Crystal & Symmetry & Case & Functional & Remark & Result \\
\hline
Cu$_2$S$_4$V & P-42m, No. 111 & biaxial ε$_∥$ = +0.8%, (001) plane & r2SCAN+rVV10 & - & density of states within about 0.2 eV of the Fermi energy 0.769 states/eV per atom \\
GaNiSn & F-43m, No. 216 & - & HSE06 & - & density of states within about 0.2 eV of the Fermi energy 0.254 states/eV per atom; mean Fermi speed 12.85 10⁵ m/s \\
C15 Cr$_2$Nb & - & biaxial ε$_∥$ = +1.5%, (001) plane & LDA & - & density of states within about 0.2 eV of the Fermi energy 1.173 states/eV per atom; strain energy 4.409 meV/atom; average of the two in-plane principal stresses (tension taken as positive) 3.591 GPa \\
PtRu & Pmmn, No. 59 & - & AM05 & - & density of states within about 0.2 eV of the Fermi energy 0.967 states/eV per atom; mean Fermi speed 4.489 10⁵ m/s \\
Si$_2$Ti$_2$V & P4/mbm, No. 127 & +0.5% [110] uniaxial strain & MS2 & - & density of states within about 0.2 eV of the Fermi energy 0.519 states/eV per atom \\
Ti3S3Se2Te & R3 & at 1.5 GPa & PBEsol & - & density of states within about 0.2 eV of the Fermi energy 0.331 states/eV per atom \\
V2O & P-3m1 & - & r2SCAN & - & density of states within about 0.2 eV of the Fermi energy 0.645 states/eV per atom; mean Fermi speed 2.624 10⁵ m/s \\
L1₂-ordered AgPt$_3$ & - & -1% [110] uniaxial strain & LAK & doubtful & density of states within about 0.2 eV of the Fermi energy 0.941 states/eV per atom \\
CaCu$_2$Zn$_3$ & P6/mmm, No. 191 & - & PBEsol+D3(BJ) & - & density of states within about 0.2 eV of the Fermi energy 0.424 states/eV per atom \\
Al$_3$PdSi$_2$Y$_3$ & P-62m, No. 189 & - & MS-PBEl & - & density of states within about 0.2 eV of the Fermi energy 0.387 states/eV per atom \\
CoCrFePb & F-43m, No. 216 & - & MGGAC & doubtful: the cells may be in different spin or electronic states, so their differences needn't come from the stated change & density of states within about 0.2 eV of the Fermi energy 1.087 states/eV per atom; mean Fermi speed 2.284 10⁵ m/s; spin polarisation near the Fermi level -34.71 %; largest single-site spin moment (m$_{max}$) 2.602 Bohr magnetons \\
C$_5$Si$_2$Ta$_2$Ti & P3m1, No. 156 & biaxial ε$_∥$ = -4.5%, (11-20) plane & rMS-RPBEl & - & density of states within about 0.2 eV of the Fermi energy 0.228 states/eV per atom \\
Ru2Ir & P-6m2 & - & LDA & - & density of states within about 0.2 eV of the Fermi energy 0.802 states/eV per atom \\
Ag$_2$CuSiTe$_4$ & I-42m, No. 121 & +3% [001] uniaxial strain & r2SCAN-L & - & density of states within about 0.2 eV of the Fermi energy 0.485 states/eV per atom \\
Ir$_3$Mg & Imm2, No. 44 & biaxial ε$_∥$ = -2.25%, (001) plane & HSEsol & - & density of states within about 0.2 eV of the Fermi energy 0.327 states/eV per atom; mean Fermi speed 7.601 10⁵ m/s; strain energy 27.54 meV/atom; average of the two in-plane principal stresses (tension taken as positive) -14.57 GPa \\
EuSeSnTe & R-3m, No. 166 & - & PBEsol & doubtful & density of states within about 0.2 eV of the Fermi energy 0.861 states/eV per atom \\